DFT-HSE06 run on Li4Zn3BeN4 (P-43m, No. 215) finished: volume per atom = 9 Å^3/atom
r2SCAN+D4 run on Ge3Si2H2I2 (P-3m1) finished: magnetization M = 0.0 μB/atom